Simulation summary

formula, space group, functional, computed band gap E_g [eV]
rhombohedral Sn3SiGeC3, R3m, PBE, 0.00